We ran harmonic transition-state theory on optB88-vdW//rev-vdW-DF2 on the reaction Si3H8* → SiH3SiH2* + SiH3* on Si-terminated C54-TiSi2(111) precovered with 4.4 CH3CH(CH3)O per nm² (simulation cell of 1.36 nm² in the surface plane) (remark: the same calculation in rev-vdW-DF2 missed its lab check on clean surfaces' barriers; the surface itself rearranges; the layer rearranges into a lower form than its reference; an adsorbed state may be short-lived; it may split as it lands; the layer has a lower arrangement that the search missed; the saddle has no imaginary mode on a rigid slab; counts from the reactant's rearranged layer; the top may be too high, as its layer is in a higher form than the reactant's; the search may have missed a lower arrangement of the layer) and found that its log10 of the rate constant of the forward reaction in s⁻¹ at 200 °C is -18.8, its log10 of the rate constant of the forward reaction in s⁻¹ at 300 °C is -14.1 and its log10 of the rate constant of the forward reaction in s⁻¹ at 400 °C is -10.7. When the reaction Al(CH3)3* → Al(CH3)2* + CH3* on Al/Sc-terminated Al3Sc(111) precovered with 2.5 (MeCp) per nm² (simulation cell of 2.03 nm² in the surface plane) is calculated with harmonic transition-state theory on rev-vdW-DF2 (remark: this method missed its lab check on clean surfaces' barriers; the surface itself rearranges; the layer rearranges into a higher form than its reference, and a lower one may exist; may include a further rebuilding of the surface), the log10 of the rate constant of the forward reaction in s⁻¹ at 200 °C is 5.7, the log10 of the rate constant of the forward reaction in s⁻¹ at 300 °C is 6.5, the log10 of the rate constant of the forward reaction in s⁻¹ at 400 °C is 7.1 and the log10 of the reverse rate constant in s⁻¹ at 300 °C, per site at unit coverages is 8.1. When the decomposition of surface-bound CF3CO to surface-bound CCF3 and oxygen adatom on Ir(100) is calculated with harmonic transition-state theory on RPBE//rev-vdW-DF2, the log10 of the rate constant of the forward reaction in s⁻¹ at 200 °C is 6.8, the log10 of the rate constant of the forward reaction in s⁻¹ at 300 °C is 7.9, the log10 of the rate constant of the forward reaction in s⁻¹ at 400 °C is 8.7 and the log10 of the reverse rate constant in s⁻¹ at 300 °C, per site at unit coverages is 4.9. We ran harmonic transition-state theory on r²SCAN+rVV10//rev-vdW-DF2 on the MoSi2(110) surface step SiBr2I(a) → SiBrI(a) + Br(a) (tetragonal phase, Mo/Si-terminated) (remark: the same calculation in rev-vdW-DF2 missed its lab check on barriers) and found that its log10 of the rate constant of the forward reaction in s⁻¹ at 200 °C is 11.5, its log10 of the rate constant of the forward reaction in s⁻¹ at 300 °C is 11.6, its log10 of the rate constant of the forward reaction in s⁻¹ at 400 °C is 11.8 and its log10 of the reverse rate constant in s⁻¹ at 300 °C, per site at unit coverages is 9.1. When cyclo[CCHCH2CH2CHCHCH2CH]* → cyclo[CCH2CH2CHCCHCH2CH]* + H* on Pt(111) is calculated with harmonic transition-state theory on rev-vdW-DF2 (remark: this method missed its lab check on barriers), the log10 of the rate constant of the forward reaction in s⁻¹ at 200 °C is 9.1, the log10 of the rate constant of the forward reaction in s⁻¹ at 300 °C is 9.7, the log10 of the rate constant of the forward reaction in s⁻¹ at 400 °C is 10.2 and the log10 of the reverse rate constant in s⁻¹ at 300 °C, per site at unit coverages is 5.9. When the elementary step HCHO* → HCO* + H* on EtCp-covered Ru(0001) (1.9 EtCp nm⁻²) (simulation cell of 1.59 nm² in the surface plane) is calculated with harmonic transition-state theory on RPBE//rev-vdW-DF2, the log10 of the rate constant of the forward reaction in s⁻¹ at 200 °C is 12.6, the log10 of the rate constant of the forward reaction in s⁻¹ at 300 °C is 12.7 and the log10 of the rate constant of the forward reaction in s⁻¹ at 400 °C is 12.8. We ran harmonic transition-state theory on r²SCAN+rVV10//rev-vdW-DF2 on *MoNBr + *H → *MoN + *HBr over Mo/N-terminated β-phase Mo2N(001) (remark: the same calculation in rev-vdW-DF2 missed its lab check on barriers; the path's real top is probably higher; only an estimate, as no saddle converged) and found that its log10 k_fwd (s⁻¹ per site, unit coverages) at 200 °C is -17.1, its log10 k_fwd (s⁻¹ per site, unit coverages) at 300 °C is -11.6 and its log10 k_fwd (s⁻¹ per site, unit coverages) at 400 °C is -7.8. We ran harmonic transition-state theory on optB88-vdW//rev-vdW-DF2 on CH3OH(ads) → CH3O(ads) + H(ads) on Mo(110) at an I precoverage of 6.2 nm⁻² (simulation cell of 1.12 nm² in the surface plane) (remark: the same calculation in rev-vdW-DF2 missed its lab check on clean surfaces' barriers) and found that its log10 of the rate constant of the forward reaction in s⁻¹ at 200 °C is 10.5, its log10 of the rate constant of the forward reaction in s⁻¹ at 300 °C is 11.0, its log10 of the rate constant of the forward reaction in s⁻¹ at 400 °C is 11.4 and its log10 of the reverse rate constant in s⁻¹ at 300 °C, per site at unit coverages is -1.0. When the reaction CHCCHCC* → CCCHCC* + H* on Al/Co-terminated CoAl(110) precovered with 14.3 Al per nm² (0.91 nm² cell) is calculated with harmonic transition-state theory on rev-vdW-DF2 (remark: this method missed its lab check on clean surfaces' barriers; the surface itself rearranges), the log10 of the rate constant of the forward reaction in s⁻¹ at 200 °C is -2.9, the log10 of the rate constant of the forward reaction in s⁻¹ at 300 °C is 0.1, the log10 of the rate constant of the forward reaction in s⁻¹ at 400 °C is 2.2 and the log10 of the reverse rate constant in s⁻¹ at 300 °C, per site at unit coverages is 0.7. We ran harmonic transition-state theory on RPBE//rev-vdW-DF2 on the reaction H2* → 2 H* on Co/Si-terminated CoSi(100) precovered with 8.5 Cl per nm² (1.17 nm² cell) (remark: the surface itself rearranges; the reactant is unbound in this method, so this means little) and found that its log10 of the rate constant of the forward reaction in s⁻¹ at 200 °C is 11.6, its log10 of the rate constant of the forward reaction in s⁻¹ at 300 °C is 11.8 and its log10 of the rate constant of the forward reaction in s⁻¹ at 400 °C is 12.0. We ran harmonic transition-state theory on optB88-vdW//rev-vdW-DF2 on the CF3C(O)CC(CF3)O* → CF2C(O)CC(CF3)O* + F* step on the (001) face of Al/Cu-terminated η2-CuAl, indexed with b < c < a (remark: the same calculation in rev-vdW-DF2 missed its lab check on barriers) and found that its log10 of the rate constant of the forward reaction in s⁻¹ at 200 °C is 11.1, its log10 of the rate constant of the forward reaction in s⁻¹ at 300 °C is 11.4, its log10 of the rate constant of the forward reaction in s⁻¹ at 400 °C is 11.5 and its log10 of the reverse rate constant in s⁻¹ at 300 °C, per site at unit coverages is -6.9. We ran harmonic transition-state theory on r²SCAN+rVV10//rev-vdW-DF2 on the elementary step SiH2I2* → SiHI2* + H* on the Si termination of Mo3Si(110) at 5.9 nm⁻² I precoverage (simulation cell of 1.35 nm² in the surface plane) (remark: the same calculation in rev-vdW-DF2 missed its lab check on clean surfaces' barriers; the layer rearranges into a higher form than its reference, and a lower one may exist) and found that its log10 of the rate constant of the forward reaction in s⁻¹ at 200 °C is 0.4, its log10 of the rate constant of the forward reaction in s⁻¹ at 300 °C is 2.4, its log10 of the rate constant of the forward reaction in s⁻¹ at 400 °C is 3.9 and its log10 of the reverse rate constant in s⁻¹ at 300 °C, per site at unit coverages is 9.6. When the Langmuir–Hinshelwood step H2* + O* → OH* + H* on Si-terminated Mo5Si3(110) is calculated with harmonic transition-state theory on RPBE//rev-vdW-DF2 (remark: DFT didn't follow the whole path), the log10 k_fwd (s⁻¹ per site, unit coverages) at 200 °C is -1.6, the log10 k_fwd (s⁻¹ per site, unit coverages) at 300 °C is 0.3, the log10 k_fwd (s⁻¹ per site, unit coverages) at 400 °C is 1.6 and the log10 of the reverse rate constant in s⁻¹ at 300 °C, per site at unit coverages is 2.1. We ran harmonic transition-state theory on optB88-vdW//rev-vdW-DF2 on the reaction Rh(hfac)(CO)2* → Rh(CF3C(O)CC(CF3)O)(CO)2* + H* on Rh(211) precovered with 4.5 Si per nm² (1.78 nm² cell, hfac: hexafluoroacetylacetonate) (remark: the same calculation in rev-vdW-DF2 missed its lab check on clean surfaces' barriers; may be too fast, as any rise to the separated fragments isn't counted) and found that its log10 of the rate constant of the forward reaction in s⁻¹ at 200 °C is 3.8, its log10 of the rate constant of the forward reaction in s⁻¹ at 300 °C is 5.4, its log10 of the rate constant of the forward reaction in s⁻¹ at 400 °C is 6.5 and its log10 of the reaction probability per incident gas molecule at 300 °C is 0.0. We ran harmonic transition-state theory on RPBE//rev-vdW-DF2 on the reaction SiClI* → SiI* + Cl* on Sc/Si-terminated ScSi(010) (axes c < a < b) (remark: the saddle is mainly another motion than the bond's breaking) and found that its log10 of the rate constant of the forward reaction in s⁻¹ at 200 °C is 11.8, its log10 of the rate constant of the forward reaction in s⁻¹ at 300 °C is 11.9, its log10 of the rate constant of the forward reaction in s⁻¹ at 400 °C is 11.9 and its log10 of the reverse rate constant in s⁻¹ at 300 °C, per site at unit coverages is -1.1. We ran harmonic transition-state theory on optB88-vdW//rev-vdW-DF2 on Si3H8* dissociation to SiH3SiHSiH3* + H* on the (10-12) face of Si-terminated NbSi2 carrying 7.8 CH3O per nm² (simulation cell of 1.53 nm² in the surface plane) (remark: the same calculation in rev-vdW-DF2 missed its lab check on clean surfaces' barriers; the surface itself rearranges; an adsorbed state may be short-lived; it may split as it lands; the barrier may be too low, as DFT didn't follow the whole path) and found that its log10 of the rate constant of the forward reaction in s⁻¹ at 200 °C is -8.0, its log10 of the rate constant of the forward reaction in s⁻¹ at 300 °C is -4.6 and its log10 of the rate constant of the forward reaction in s⁻¹ at 400 °C is -2.2. When the surface reaction AlH(CH3)2Cl* + RuCl(CO)3* ⟶ Al(CH3)2Cl* + RuHCl(CO)3* on the Al/Ru-terminated RuAl(110) slab is calculated with harmonic transition-state theory on optB88-vdW//rev-vdW-DF2 (remark: the same calculation in rev-vdW-DF2 missed its lab check on barriers; the path's real top is probably higher; only an estimate, as no saddle converged), the log10 k_fwd (s⁻¹ per site, unit coverages) at 200 °C is -2.7, the log10 k_fwd (s⁻¹ per site, unit coverages) at 300 °C is 0.2, the log10 k_fwd (s⁻¹ per site, unit coverages) at 400 °C is 2.3 and the log10 of the reverse rate constant in s⁻¹ at 300 °C, per site at unit coverages is 0.5. When the reaction Ni(dmap)2* → Ni(CH3N(CH3)CH2C(CH3)O)(dmap)* + H* on Al/Ni-terminated NiAl(110) precovered with 12.2 Al per nm² (1.64 nm² cell, dmap: 1-dimethylamino-2-propoxide) is calculated with harmonic transition-state theory on optB88-vdW//rev-vdW-DF2 (remark: the same calculation in rev-vdW-DF2 missed its lab check on clean surfaces' barriers; only an estimate, as no saddle converged; may be too fast, as any rise to the separated fragments isn't counted; further bonds break past the saddle), the log10 of the rate constant of the forward reaction in s⁻¹ at 200 °C is 0.0, the log10 of the rate constant of the forward reaction in s⁻¹ at 300 °C is 2.5, the log10 of the rate constant of the forward reaction in s⁻¹ at 400 °C is 4.3 and the log10 of the reaction probability per incident gas molecule at 300 °C is 0.0. When the decomposition of chemisorbed or physisorbed SiHI3 to surface-bound SiHI2 and I on Co/Si-terminated CoSi2(110) is calculated with harmonic transition-state theory on r²SCAN+rVV10//rev-vdW-DF2 (remark: the same calculation in rev-vdW-DF2 missed its lab check on barriers; an earlier saddle may be higher; it probably has a faster way to split; no saddle, and the path may rise further), the log10 of the rate constant of the forward reaction in s⁻¹ at 200 °C is 10.5, the log10 of the rate constant of the forward reaction in s⁻¹ at 300 °C is 10.9, the log10 of the rate constant of the forward reaction in s⁻¹ at 400 °C is 11.1, the log10 of the reverse rate constant in s⁻¹ at 300 °C, per site at unit coverages is -3.2 and the log10 of the reaction probability per incident gas molecule at 300 °C is 0.0. We ran harmonic transition-state theory on RPBE//rev-vdW-DF2 on CHCHCHCHCCH(ads) → CHCHCHCH(ads) + CHC(ads) on mixed-terminated (Hf/N) HfN(100) (remark: a much lower path may exist) and found that its log10 of the rate constant of the forward reaction in s⁻¹ at 200 °C is 0.8, its log10 of the rate constant of the forward reaction in s⁻¹ at 300 °C is 3.0, its log10 of the rate constant of the forward reaction in s⁻¹ at 400 °C is 4.5 and its log10 of the reverse rate constant in s⁻¹ at 300 °C, per site at unit coverages is 7.2. We ran harmonic transition-state theory on r²SCAN+rVV10//rev-vdW-DF2 on WOCl4(ads) → WOCl3(ads) + Cl(ads) on WSi2(112) (tetragonal, Si termination, W precoverage 18.5 nm⁻²) (simulation cell of 1.24 nm² in the surface plane) (remark: the same calculation in rev-vdW-DF2 missed its lab check on clean surfaces' barriers; an adsorbed state may be short-lived; it may split as it lands; the layer is metastable; may be too fast, as any rise to the separated fragments isn't counted; further bonds break past the saddle) and found that its log10 of the rate constant of the forward reaction in s⁻¹ at 200 °C is 12.5, its log10 of the rate constant of the forward reaction in s⁻¹ at 300 °C is 12.6 and its log10 of the rate constant of the forward reaction in s⁻¹ at 400 °C is 12.6. When the reaction Zr(cyclo[CCHCHCHCH])* → Zr* + cyclo[CCHCHCHCH]* on Al-terminated D023-ZrAl3(110) is calculated with harmonic transition-state theory on optB88-vdW//rev-vdW-DF2 (remark: the same calculation in rev-vdW-DF2 missed its lab check on barriers), the log10 of the rate constant of the forward reaction in s⁻¹ at 200 °C is -10.5, the log10 of the rate constant of the forward reaction in s⁻¹ at 300 °C is -6.3, the log10 of the rate constant of the forward reaction in s⁻¹ at 400 °C is -3.4 and the log10 of the reverse rate constant in s⁻¹ at 300 °C, per site at unit coverages is 7.0. When the reaction Hf(CH3O)(MeCp)2(CH3)* + H* → Hf(MeCp)2(CH3)* + CH3OH* on Si-terminated HfSi(210) (axes b < c < a) is calculated with harmonic transition-state theory on RPBE//rev-vdW-DF2, the log10 k_fwd (s⁻¹ per site, unit coverages) at 200 °C is -3.5, the log10 k_fwd (s⁻¹ per site, unit coverages) at 300 °C is -0.5, the log10 k_fwd (s⁻¹ per site, unit coverages) at 400 °C is 1.5 and the log10 of the reverse rate constant in s⁻¹ at 300 °C, per site at unit coverages is 3.2. When AlH2* + CuI* → AlH2I* + Cu* on Al/Cu-terminated θ-CuAl2(101) is calculated with harmonic transition-state theory on RPBE//rev-vdW-DF2, the log10 k_fwd (s⁻¹ per site, unit coverages) at 200 °C is 10.0, the log10 k_fwd (s⁻¹ per site, unit coverages) at 300 °C is 10.4, the log10 k_fwd (s⁻¹ per site, unit coverages) at 400 °C is 10.6 and the log10 of the reverse rate constant in s⁻¹ at 300 °C, per site at unit coverages is 10.1.